Calculated properties

Calculations on the (010) surface of CrB-type PrNi with r2SCAN yield an adsorption energy of the undissociated NH3 molecule with the r²SCAN meta-GGA of -0.66 eV.

Calculations on the (001) surface of Sc4AsSe4 (space group I4/m) with r2SCAN yield an adsorption energy of the undissociated NH3 molecule with the r²SCAN meta-GGA of -1.09 eV.

With r2SCAN, we obtain for the (010) surface of Bi1 Zr1 (space group No. 63) an adsorption energy of the undissociated NH3 molecule with the r²SCAN meta-GGA of -1.27 eV.

With r2SCAN, we obtain for the (101) surface of As1 Ce1 O1 (space group No. 139) an adsorption energy of the undissociated NH3 molecule with the r²SCAN meta-GGA of -0.85 eV.

Calculations on the (0001) surface of ZrAuZn4 (space group P6/mmm) with r2SCAN yield an adsorption energy of the undissociated NH3 molecule with the r²SCAN meta-GGA of -0.68 eV.

Calculations on the (10-11) surface of Ga2 Sr1 (space group No. 191) with r2SCAN yield an adsorption energy of the undissociated NH3 molecule with the r²SCAN meta-GGA of -0.71 eV.

Calculations on the (011) surface of Cu4 Ge4 Hf1 Y2 (space group No. 71) with r2SCAN yield an adsorption energy of the undissociated NH3 molecule with the r²SCAN meta-GGA of -1.09 eV.

Calculations on the (210) surface of As1 Te1 (space group No. 225) with r2SCAN yield an adsorption energy of the undissociated NH3 molecule with the r²SCAN meta-GGA of -0.19 eV.

Calculations on the (010) surface of Br2 Cd1 O2 Pb2 (space group No. 12) with r2SCAN yield an adsorption energy of the undissociated NH3 molecule with the r²SCAN meta-GGA of -0.73 eV.

Calculations on the (010) surface of Co1 Ni3 Si4 (space group No. 6) with r2SCAN yield an adsorption energy of the undissociated NH3 molecule with the r²SCAN meta-GGA of -0.93 eV.

Calculations on the (01-18) surface of C3 N1 Ti4 (space group No. 166) with r2SCAN yield an adsorption energy of the undissociated NH3 molecule with the r²SCAN meta-GGA of -0.80 eV.

Calculations on the (210) surface of Ca1 Ga1 Sm1 (space group No. 62) with r2SCAN yield an adsorption energy of the undissociated NH3 molecule with the r²SCAN meta-GGA of -0.88 eV.

Calculations on the (20-1) surface of Fe3 Mn2 (space group No. 15) with r2SCAN yield an adsorption energy of the undissociated NH3 molecule with the r²SCAN meta-GGA of -0.89 eV.

With r2SCAN, we obtain for the (131) surface of HoNiSi2 (space group Cmcm) an adsorption energy of the undissociated NH3 molecule with the r²SCAN meta-GGA of -1.08 eV.

Calculations on the (10-1) surface of Eu2 P3 Zn2 (space group No. 12) with r2SCAN yield an adsorption energy of the undissociated NH3 molecule with the r²SCAN meta-GGA of -0.81 eV.

Calculations on the (211) surface of B4 Ho1 Nb1 (space group No. 55) with r2SCAN yield an adsorption energy of the undissociated NH3 molecule with the r²SCAN meta-GGA of -1.24 eV.

Calculations on the (001) surface of Sc3 Se2 Te2 (space group No. 12) with r2SCAN yield an adsorption energy of the undissociated NH3 molecule with the r²SCAN meta-GGA of -1.25 eV.

Calculations on the (010) surface of C1 Sn1 Ta3 (space group No. 63) with r2SCAN yield an adsorption energy of the undissociated NH3 molecule with the r²SCAN meta-GGA of -1.09 eV.

With r2SCAN, we obtain for the (10-10) surface of Bi1 Sc2 Se1 (space group No. 187) an adsorption energy of the undissociated NH3 molecule with the r²SCAN meta-GGA of -1.36 eV.

With r2SCAN, we obtain for the (110) surface of YSi2 (space group I4/mmm) an adsorption energy of the undissociated NH3 molecule with the r²SCAN meta-GGA of -1.03 eV.

Calculations on the (131) surface of Zr2ZnIn3 (space group Cmmm) with r2SCAN yield an adsorption energy of the undissociated NH3 molecule with the r²SCAN meta-GGA of -1.12 eV.

With r2SCAN, we obtain for the (11-20) surface of Fe4CoAl2 (space group R-3m) an adsorption energy of the undissociated NH3 molecule with the r²SCAN meta-GGA of -0.81 eV.

With r2SCAN, we obtain for the (130) surface of S5 Sb1 Sc7 (space group No. 63) an adsorption energy of the undissociated NH3 molecule with the r²SCAN meta-GGA of -1.03 eV.

Calculations on the (103) surface of B2 Cu5 Zr1 (space group No. 71) with r2SCAN yield an adsorption energy of the undissociated NH3 molecule with the r²SCAN meta-GGA of -1.26 eV.